Simulation summary

We ran r²SCAN+rVV10 on a free-standing (011) slab of polar orthorhombic (Pca21) Hf₀.₅Zr₀.₅O₂ with 8 cation layers (P ∥ c, alt. Hf/Zr planes, F⁻ ads. on (+) face, O swapped for F on (−) face, 2 each per 37 Å²) (remark: not checked against measurements; it may have no barrier to the lower form; only metastable) and found that its interlayer spacing between cation layers 7 and 8 (numbered from the positively polarized surface) is 1.716 Å.

When a P-3m1 hexagonal La₂O₃ (101̄0) film, free-standing, 8 cation layers (indices based on a 3.9 × 3.9 × 6.1 Å unit cell, bare surfaces) is calculated with r²SCAN+rVV10 (remark: not checked against measurements), the separation of cation layers 7 and 8 (layer 1 at the face with the higher vacuum level) is 3.347 Å.